Computed values

1. Sc3AlN4 in I4/mmm, +0.5% biaxial strain in the (001) plane: LAK electron effective mass m* 0.31 m0
2. SrWS4 in #88: DFT-PBEsol electron effective mass m* 0.88 m0